DFT-r2SCAN run on Pd3Al (P4/mbm), Zn substituting for Pd (site 1 of 3), 1 in 24 finished: electronic DOS in a window of about ±0.4 eV centered on the Fermi energy = 0.465 states/eV per atom
WC run on tetragonal CaLa9Y2 (No. 123), neutral Y_{i} defect, calculated in a cell of 24 atoms finished: electronic DOS in a window of about ±0.4 eV centered on the Fermi energy = 1.369 states/eV per atom
rMS-RPBEl run on orthorhombic MgLa3Pt2AuIn2 (No. 38), Hg_{In} defect, substitution level 1/8 finished: electronic DOS in a window of about ±0.4 eV centered on the Fermi energy = 0.631 states/eV per atom
vdW-DF3-opt2 run on V3W2Al (P4/mmm) (remark: doubtful: the average over energy may be far from the value at the Fermi level itself, and can even change the other way) finished: electronic DOS in a window of about ±0.4 eV centered on the Fermi energy = 0.863 states/eV per atom
DFT-HSE06 run on rhombohedral Ta5Ti2C7 (No. 166), Si_{C} defect (site 1 of 4), doped with 4.76% silicon finished: electronic DOS in a window of about ±0.4 eV centered on the Fermi energy = 0.241 states/eV per atom
DFT-PBEsol run on rhombohedral ordered Hf0.75Zr0.25N (No. 160), neutral v_{Hf} defect (site 1 of 3), calculated in a cell of 32 atoms finished: electronic DOS in a window of about ±0.4 eV centered on the Fermi energy = 0.325 states/eV per atom
HSE12s run on orthorhombic Sr3Mg9Zn2 (No. 71), neutral v_{Sr} defect (17-fold site), calculated in a cell of 42 atoms finished: electronic DOS in a window of about ±0.4 eV centered on the Fermi energy = 0.473 states/eV per atom
DFT-PBEsol run on Co5NiB2 (Pmn21), P substituting for B (site 2 of 2), 1 in 8 finished: electronic DOS in a window of about ±0.4 eV centered on the Fermi energy = 1.040 states/eV per atom, near-EF spin polarization = -54.47 %, net spin magnetisation per cell = 22.9 μB, highest spin magnetic moment among all atomic sites = 1.263 μB
r2SCAN+D3(BJ) run on Sc5Si6 (P2/m), Ti substituting for Sc (site 2 of 3), 1 in 20 finished: electronic DOS in a window of about ±0.4 eV centered on the Fermi energy = 0.407 states/eV per atom
r2SCAN+SOC run on tetragonal Ta2WAl (No. 123), Zn_{Al} defect, substitution level 1/8 finished: electronic DOS in a window of about ±0.4 eV centered on the Fermi energy = 0.512 states/eV per atom
DFT-PBEsol run on tetragonal ordered Ta0.5Nb0.5W (No. 123) finished: electronic DOS in a window of about ±0.4 eV centered on the Fermi energy = 0.712 states/eV per atom
vdW-DF run on tetragonal SrCa2LaIr (No. 123), neutral Ca_{Sr} defect, calculated in a cell of 30 atoms finished: electronic DOS in a window of about ±0.4 eV centered on the Fermi energy = 0.691 states/eV per atom